A (110)-cut slab of Y3Pt2Ni (approximately 12 Å thick, {110} in cubic notation, with iridium replacing the outermost platinum) was studied in PBEsol, where its ⟨dNN⟩ equals 2.827 angstrom, its thickness t measured between outermost atomic centres equals 9.807 angstrom and its nearest-neighbor distance between a substituted site and the rest of the film equals 2.758 angstrom.
A neutral native oxygen interstitial in orthorhombic BaUSi2O8 [Cmcm] (24 atoms per supercell) was studied in PBEsol (remark: doubtful), where its net spin magnetic moment per cell equals 2 μB.
An iodine substitutional on tellurium in a sheet of GeTiTe3 (1 out of 24) was studied in optB86b-vdW, where its E_vac − EF equals 4.61 eV.
A neutral Pt interstitial in Y2Pt4CuGe3 [P-4m2] (30-atom cell) was studied in r2SCAN, where its density of states N(E) averaged over approximately EF ± 0.4 eV equals 0.397 states/eV per atom.